r²SCAN+rVV10 predicts that an isolated Zr adatom on Al(100) has an adatom–Al bond length (shortest) at the lowest-barrier diffusion transition state of 2.55 Å, an adatom z coordinate at the saddle point of the easiest hop, with the clean surface's topmost atom at z = 0 of 1.42 Å and a Hirshfeld spin moment (absolute value) of the diffusing adatom at the top of the lowest hopping barrier of 0.00 μ_B.